Calculated properties

transition-state theory with Eckart tunneling on r2SCAN-D4//ωB97X-D3(BJ) predicts that the gas-phase oxidative addition NbCp(CO)3 + CH4 → NbH(CH3)Cp(CO)3 (remark: the same calculation in ωB97M-V missed its lab check on rates; part of the path wasn't followed, so the barrier may be higher; may be far slower at low pressure) has a log₁₀[k∞(100 °C)/(cm³ molec⁻¹ s⁻¹)] of -20.6, a log₁₀[k∞(200 °C)/(cm³ molec⁻¹ s⁻¹)] of -19.0, a log₁₀[k∞(300 °C)/(cm³ molec⁻¹ s⁻¹)] of -17.8 and a log₁₀[k∞(400 °C)/(cm³ molec⁻¹ s⁻¹)] of -17.0.
transition-state theory with Eckart tunneling on CCSD(T)//ωB97X-D3(BJ) gives WF6 + PH3 → W(PH2)F5 + HF (gas-phase protonolysis) (remark: the same calculation in ωB97M-V missed its lab check on rates; its basis overbinds saddles with such heavy atoms, so the barrier is probably too low) a log₁₀[k∞(100 °C)/(cm³ molec⁻¹ s⁻¹)] of -37.2, a log₁₀[k∞(200 °C)/(cm³ molec⁻¹ s⁻¹)] of -32.1, a log₁₀[k∞(300 °C)/(cm³ molec⁻¹ s⁻¹)] of -28.7 and a log₁₀[k∞(400 °C)/(cm³ molec⁻¹ s⁻¹)] of -26.3.
transition-state theory with Eckart tunneling on PBE0-D3(BJ)//ωB97X-D3(BJ) gives the gas-phase oxidative addition Cu(hfac) + CH3CH2I → Cu(C2H5)(hfac)I (hfac: hexafluoroacetylacetonate) (remark: the same calculation in ωB97M-V missed its lab check on rates; overstated, as the saddle lies below the reactants; may be far slower at low pressure; backside and radical paths weren't searched) a log₁₀[k∞(100 °C)/(cm³ molec⁻¹ s⁻¹)] of -9.7, a log₁₀[k∞(200 °C)/(cm³ molec⁻¹ s⁻¹)] of -10.3, a log₁₀[k∞(300 °C)/(cm³ molec⁻¹ s⁻¹)] of -11.1 and a log₁₀[k∞(400 °C)/(cm³ molec⁻¹ s⁻¹)] of -11.7.
transition-state theory with Eckart tunneling on r2SCAN-D4//ωB97X-D3(BJ) gives the gas-phase protolysis Ta((CH3)3CN)(N(CH3)2)3 + CH3OH → Ta((CH3)3CN)(N(CH3)2)2(CH3O) + HN(CH3)2 (remark: the same calculation in ωB97M-V missed its lab check on rates; overstated, as the saddle lies below the reactants) a log₁₀[k∞(100 °C)/(cm³ molec⁻¹ s⁻¹)] of -11.1, a log₁₀[k∞(200 °C)/(cm³ molec⁻¹ s⁻¹)] of -11.9, a log₁₀[k∞(300 °C)/(cm³ molec⁻¹ s⁻¹)] of -12.4 and a log₁₀[k∞(400 °C)/(cm³ molec⁻¹ s⁻¹)] of -12.7.